First-principles data

When Y2GeI2 [R-3m] is calculated with optB86b-vdW, the formation energy is -1.30 eV per atom.